Simulation summary

r2SCAN meta-GGA predicts that an O atom (bonded to 2 In, 1 Ga and 1 Zn; 2.63 Å from the defect) at interstitial H (charge -1; as H on metal; nearest metals In at 2.1 Å, In at 2.1 Å, Zn at 2.7 Å, Ga at 2.7 Å and In at 2.7 Å) in amorphous InGaZnO4 (remark: not checked against measurements; a learned potential made the glass; usually not the lowest form at this charge; without the cell's charged background, about 0.2 eV higher per unit of positive charge; with the core hole its sign may differ) has an initial-state O 1s binding energy relative to the average for oxygen in the defect-free film of -0.41 eV and an initial-state oxygen 1s core-electron binding energy minus that of the same atom without the defect of -0.12 eV.